Calculated properties

1. Al5 Co2 Ti4 (P2/m, no. 10): r2SCAN nearest-neighbour bond length d(Ti–Co) 2.41 Å, nearest-neighbour bond length d(Co–Al) 2.54 Å, nearest-neighbour Al–Al distance 2.68 Å
2. MgRu4Si3 (P4/mmm): r2SCAN nearest-neighbour bond length d(Ru–Si) 2.50 Å, nearest-neighbour bond length d(Mg–Ru) 2.59 Å
3. Fe4OF7 (Cc): r2SCAN+U nearest-neighbour bond length d(Fe–O) 1.80 Å, nearest-neighbour bond length d(Fe–F) 1.97 Å
4. Sr2RuAgN (P4/mmm): r2SCAN nearest-neighbour bond length d(Ru–N) 1.89 Å, nearest-neighbour bond length d(Sr–N) 2.71 Å, nearest-neighbour bond length d(Sr–Ag) 3.31 Å
5. Ac3 O8 Ru1 (C2/m, no. 12): r2SCAN nearest-neighbour bond length d(Ru–O) 1.78 Å, nearest-neighbour bond length d(Ac–O) 2.41 Å
6. Ag1 Au4 Ba8 (C2/m, no. 12): r2SCAN nearest-neighbour Au–Au distance 3.10 Å, nearest-neighbour bond length d(Ba–Au) 3.22 Å, nearest-neighbour bond length d(Ba–Ag) 3.63 Å
7. Ag5 Bi1 Se4 (Immm, no. 71): r2SCAN nearest-neighbour bond length d(Ag–Se) 2.68 Å, nearest-neighbour bond length d(Bi–Se) 2.96 Å
8. Au1 Ba1 La1 Te3 (P21/m, no. 11): r2SCAN+rVV10 nearest-neighbour bond length d(Au–Te) 2.81 Å, nearest-neighbour bond length d(La–Te) 3.14 Å, nearest-neighbour bond length d(Ba–Te) 3.48 Å
9. Sc4RuTe (P21/m): r2SCAN nearest-neighbour bond length d(Sc–Ru) 2.56 Å, nearest-neighbour bond length d(Sc–Te) 2.96 Å
10. YNi2Ga (P63/mmc): r2SCAN nearest-neighbour bond length d(Ni–Ga) 2.43 Å, nearest-neighbour bond length d(Y–Ni) 2.75 Å
11. UCu2P2 (P-3m1): r2SCAN nearest-neighbour bond length d(Cu–P) 2.36 Å, nearest-neighbour bond length d(U–P) 2.80 Å
12. La2 Rh4 Sn3 (Cmce, no. 64): r2SCAN nearest-neighbour bond length d(Rh–Sn) 2.67 Å, nearest-neighbour bond length d(La–Rh) 2.85 Å